Calculations on CsZn2P2 [I4/mmm] with r2SCAN yield a magnetization M of 0.00 μ_B/atom.
Calculations on the (11-1) surface of Sr7LaPt2 [C2] with r2SCAN yield a surface energy σ of 0.47 J/m^2.
With r2SCAN+rVV10, we obtain for Sr3RhH4O [P4/mmm] a volume per atom of 14.4 Å^3/atom.
With r2SCAN, we obtain for MgCoAl4 [#51] a ΔH_f of -0.23 eV per atom.
Calculations on Sr2LaGeN [#62] (temperature: 300, bands: hse06, doping: 20) with Boltzmann transport with scattering in proportion to the density of states (r2SCAN's bands fitted to HSE06's, with spin-orbit coupling) yield a Seebeck coefficient at 300 K and an electron concentration of 10²⁰ cm⁻³ with a scattering rate proportional to the density of states of -116 μV K⁻¹ and a p-type Seebeck coefficient S (10²⁰ cm⁻³, 300 K, DOS-proportional scattering) of 16 μV K⁻¹.
With r2SCAN, we obtain for the (100) surface of Ba2Sc2O5 [Pbam] a surface energy σ of 0.94 J/m^2.
Calculations on Na3Zr4Se7 [#12] with r2SCAN yield a median-to-maximum ratio of the plasma frequencies along the three principal axes of 0.46, a solar absorption efficiency of a flat surface of 60 %, a visible light transmittance of a film 200 nm thick of 0.00 %, a −ε′/ε″ (555 nm) of 0.00, a reflectivity at 555 nm of 33 % and a reflectance contrast between polarisations at 555 nm of 7 points.
Calculations on BeSiSe3 [Cc] with r2SCAN+rVV10 yield a bulk modulus B of 46 GPa.